First-principles data

baddeleyite-type hafnia, aluminum atom occupying a hafnium lattice site neighboring a nitrogen atom occupying an oxygen lattice site
functional: r²SCAN
metastable (+2/+1) level relative to the valence band maximum: 1.70 eV
metastable (+1/0) level relative to the valence band maximum: 1.54 eV
metastable (0/-1) level relative to the valence band maximum: 1.43 eV
metastable (-1/-2) level relative to the valence band maximum: 1.60 eV

fluorite calcium fluoride, yttrium atom occupying a calcium lattice site
functional: HSE06
metastable (+1/0) level relative to the valence band maximum: 8.88 eV
metastable (+1/0) level's depth below the conduction band minimum: 0.57 eV